Computed values

Within r2SCAN, 3C-SiC (F-43m) with Be on 3.12% of the C sites (1.5×10²¹ cm⁻³) (periodic array of neutral dopants, at the undoped r2SCAN lattice, lowest competing form, site symmetry 3m) (remark: not checked against measurements) is found to have an energy relative to the preferred configuration with -42m site symmetry of 0.09 eV, an average bond length around Be of 2.037 Å, a shortest Be nearest-neighbor distance of 2.026 Å, a largest distance from Be to a nearest neighbor of 2.072 Å, a Be off-center displacement of 0.05 Å and a net magnetic moment per dopant of 2 μ_B.